Formula & Space group & Functional & Result \\
\hline
RbCaH3 & Pm-3m & r2SCAN & rms displacement along one axis at 298 K (Rb) 0.151 Å; rms displacement along one axis at 298 K (Ca) 0.104 Å; rms displacement along one axis at 298 K (H) 0.211 Å \\
vacancy-ordered double perovskite cesium hexachlorotechnetate & - & r2SCAN+rVV10 & rms displacement along one axis at 298 K (Cs) 0.151 Å; rms displacement along one axis at 298 K (Tc) 0.126 Å; rms displacement along one axis at 298 K (Cl) 0.150 Å \\
MnZrSnO6 & P42nm, #102 & r2SCAN+U & rms displacement along one axis at 298 K (Mn) 0.053 Å; rms displacement along one axis at 298 K (Zr) 0.064 Å; rms displacement along one axis at 298 K (Sn) 0.056 Å; rms displacement along one axis at 298 K (O) 0.074 Å \\
YCuSb2 & P4/nmm, #129 & r2SCAN & rms displacement along one axis at 298 K (Y) 0.093 Å; rms displacement along one axis at 298 K (Cu) 0.142 Å; rms displacement along one axis at 298 K (Sb) 0.096 Å \\
YPt2B & P6222 & r2SCAN & rms displacement along one axis at 298 K (Y) 0.076 Å; rms displacement along one axis at 298 K (Pt) 0.077 Å; rms displacement along one axis at 298 K (B) 0.084 Å \\
YH2Br & P-3m1, #164 & r2SCAN+rVV10 & rms displacement along one axis at 298 K (Y) 0.081 Å; rms displacement along one axis at 298 K (H) 0.151 Å; rms displacement along one axis at 298 K (Br) 0.099 Å \\
Ga7AlAs8 & F-43m, #216 & r2SCAN & rms displacement along one axis at 298 K (Ga) 0.092 Å; rms displacement along one axis at 298 K (Al) 0.090 Å; rms displacement along one axis at 298 K (As) 0.085 Å \\
Mg3HgS4 & Pmn21, #31 & r2SCAN & rms displacement along one axis at 298 K (Mg) 0.119 Å; rms displacement along one axis at 298 K (Hg) 0.148 Å; rms displacement along one axis at 298 K (S) 0.113 Å \\